Mg$_2$Zn$_2$S$_3$Te (Cm) by HSE06 -> shortest interatomic distance 2.361 angstrom
Ca5Pd2 (C2/c) by r2SCAN -> shortest interatomic distance 2.910 angstrom
Ca$_2$Bi$_3$ (C2/m) by r2SCAN -> shortest interatomic distance 3.242 angstrom
ScZr$_5$N$_6$ (C2/m) by r2SCAN -> shortest interatomic distance 2.258 angstrom